Simulation summary

rhombohedral N1 O1 Zr3 (space group R-3) | r2SCAN | equilibrium crystal shape (ECS) elongation: 1 | equilibrium crystal shape (ECS) flatness: 1.001 | area-weighted mean surface energy from the Wulff construction: 1.84 J/m2 | formation energy of a 5 nm nanoparticle: -1.743 eV per atom | Wulff crystal sphericity: 0.95
triclinic Cu3 S24 Ta14 (space group P1) | r2SCAN+rVV10 (remark: with most of the surface rearranged) | equilibrium crystal shape (ECS) elongation: 1.03 | equilibrium crystal shape (ECS) flatness: 1.81 | area fraction of the dominant facet family in the Wulff shape: 38 % | area-weighted mean surface energy from the Wulff construction: 1.178 J/m2 | formation energy of a 5 nm nanoparticle: -1.005 eV per atom | Wulff crystal sphericity: 0.88
tetragonal Rh1 Ta1 (space group P4/mmm) | r2SCAN | equilibrium crystal shape (ECS) elongation: 1.02 | equilibrium crystal shape (ECS) flatness: 1 | area fraction of the dominant facet family in the Wulff shape: 42 % | area-weighted mean surface energy from the Wulff construction: 2.59 J/m2 | formation energy of a 5 nm nanoparticle: -0.184 eV per atom | Wulff crystal sphericity: 0.95
hexagonal O1 Sn3 Zr5 (space group P63/mcm) | r2SCAN | equilibrium crystal shape (ECS) elongation: 1 | equilibrium crystal shape (ECS) flatness: 1.204 | area fraction of the dominant facet family in the Wulff shape: 42 % | area-weighted mean surface energy from the Wulff construction: 1.50 J/m2 | formation energy of a 5 nm nanoparticle: -0.914 eV per atom | Wulff crystal sphericity: 0.97